tetragonal BaSiAt (I4̄, no. 82) was studied in r2SCAN meta-GGA, where its volume equals 44.3 Å³/atom. Within r2SCAN meta-GGA, cubic scandium oxide Sc₃O₄ (Pm3̄m, no. 221) (spin-orbit: if heavy) is found to have a resistivity at 300 K of a square wire 8 nm wide in r2SCAN, with any correction for spin-orbit coupling of 30.1 μΩ cm. Li7Si2 (P-3m1) (spin-orbit: if heavy) was studied in phonons alone in r²SCAN, at 300 K, where its phonon-limited resistivity at 300 K in r2SCAN, with any correction for spin-orbit coupling equals 23.22 μΩ cm and its mean free path of electrons at 300 K in r2SCAN, with any correction for spin-orbit coupling equals 9.7 nm. orthorhombic indium tantalum sulfide InTaS₃ (Pnma, no. 62) was studied in HSE06 hybrid DFT, where its calculated band gap equals 0.24 eV. triclinic TlLa₂NbMo₂O₁₂ (P1̄, no. 2) (temperature: 300) was studied in r2SCAN meta-GGA, where its lattice thermal conductivity along c at 300 K by the Boltzmann equation in r2SCAN equals 0.71 W/(m K). orthorhombic Ga₂Al₅P₅S₃ (Cmc2₁, no. 36) was studied in r²SCANh, where its volume equals 21.1 Å³/atom. Within optB86b-vdW, orthorhombic RbTlSnTeS₂ (Pnma, no. 62) is found to have a formation energy of -0.61 eV/atom. Within r2SCAN meta-GGA, triclinic yttrium ruthenium germanide Y₄RuGe₈ (P1̄, no. 2) is found to have a volume of 20.5 Å³/atom. the hexagonal Mg-Hg compound Mg₂Hg (112̄1) surface (P6₂22, no. 180) was studied in r2SCAN meta-GGA, where its work function equals 3.83 eV. Fe2Cr3O12 (P21/c) was studied in r²SCAN+U, where its density equals 3.13 g/cm³ and its energy above competing phases equals -27 meV/atom. hexagonal magnesium hafnium boride MgHf₃B₈ (P6/mmm, no. 191) was studied in r2SCAN meta-GGA, where its calculated band gap equals 0.00 eV. orthorhombic KAg₅Si₃O₉ (P2₁2₁2₁, no. 19) was studied in r2SCAN meta-GGA, where its volume equals 14.4 Å³/atom. Within r2SCAN meta-GGA, hexagonal Nb₂CN (P6₃/mmc, no. 194) (spin-orbit: if heavy) is found to have a logarithmic mean energy of the phonons that couple of 26.8 meV, a London penetration depth without defects in r2SCAN, with any correction for spin-orbit coupling of 48 nm, a coherence length without defects in r2SCAN, with any correction for spin-orbit coupling of 73 nm, a spread of the superconducting gap over the Fermi surface in r2SCAN, with any correction for spin-orbit coupling of 18 % and a product of λ and the phonons' mean square energy in r2SCAN, with any correction for spin-orbit coupling of 917 meV². Within strained cells' stresses (r²SCAN+rVV10), orthorhombic tin arsenide SnAs₂ (Pbam, no. 55) (temperature: 900, bands: hse06, carriers: holes, doping: 19) is found to have a longitudinal modulus, as AMSET was given it of 43 GPa. Within r2SCAN meta-GGA, the (100) surface of Be3MoN4 (P-43m) is found to have a surface energy of 2.38 J/m2. Within DFT (PBEsol), cubic Sc-Ti-Pt compound Sc₃TiPt₄ (Im3̄m, no. 229) is found to have a net magnetic moment of 0.00 μB/atom. rhombohedral strontium zirconium nitride SrZrN₂ (R3̄m, no. 166) (temperature: 300, bands: hse06, carriers: electrons, doping: 19) was studied in AMSET without the carriers' screening of phonons (r²SCAN's bands fitted to HSE06's, with spin-orbit coupling), where its mobility of electrons at 300 K by AMSET equals 265 cm²/(V s), its mobility of electrons at 300 K by AMSET along the second-best axis equals 263 cm²/(V s), its share of polar phonons in the pure crystal's scattering of electrons at 300 K equals 96 %, its rate at which polar phonons scatter electrons in the pure crystal at 300 K equals 21.0 per ps, its mobility with 10¹⁹ electrons per cm³ at 300 K by AMSET equals 207 cm²/(V s) and its conductivity with 10¹⁹ electrons per cm³ at 300 K by AMSET equals 332 S/cm. Within r2SCAN meta-GGA, rhombohedral calcium lanthanum nitride Ca₄LaN₃ (R3̄m, no. 166) (spin-orbit: if heavy) is found to have a resistivity at 300 K of a square wire 8 nm wide in r2SCAN, with any correction for spin-orbit coupling of 29.3 μΩ cm. rhombohedral lanthanum protactinium oxide LaPa₇O₁₉ (R3m, no. 160) was studied in HSEsol, where its formation energy equals -3.85 eV/atom. Within r2SCAN meta-GGA, the orthorhombic vanadium boride VB₄ (201) surface (Pnnm, no. 58) is found to have a surface energy of 2.82 J/m2. Within r2SCAN meta-GGA, cubic nickel beryllium silicide Ni₂BeSi (Fm3̄m, no. 225) is found to have a bulk modulus of 218 GPa. Within r²SCAN+rVV10, rhombohedral GaAlGe₄As₂ (R3m, no. 160) (temperature: 300) is found to have a lattice thermal conductivity in its best direction at 300 K by the Boltzmann equation in r2SCAN of 40.75 W/(m K), a mean lattice thermal conductivity with one isotope of each element at 300 K by the Boltzmann equation in r2SCAN of 38.74 W/(m K), a share of the heat-carrying phonons' scattering that is by four-phonon collisions at 300 K by the Boltzmann equation in r2SCAN of 10.0 %, a free path beyond which half of the heat is carried at 300 K by the Boltzmann equation in r2SCAN of 203.9 nm, a lattice thermal conductivity along a at 300 K by the Boltzmann equation in r2SCAN of 40.75 W/(m K) and a lattice thermal conductivity along b at 300 K by the Boltzmann equation in r2SCAN of 40.75 W/(m K). Within r2SCAN meta-GGA, the (100) surface of Nb2WO3 (P4/mmm) is found to have a surface energy of 1.69 J/m2. orthorhombic AlGe₂Si₂As (Pmn2₁, no. 31) was studied in r²SCAN+rVV10, where its bulk modulus equals 82 GPa.